Bi3InS6 in Cmc2_1, no. 36, (1 1 0) surface, S-terminated, with Bi beneath, from the bulk band edges
functional: r²SCAN+rVV10
VBM depth below vacuum: 6.16 eV

AgGaO4Zn2 in I-42m, no. 121, (1 1 0) surface, O-terminated, with 2 Zn beneath, from the bulk band edges
functional: r2SCAN meta-GGA
VBM depth below vacuum: 6.10 eV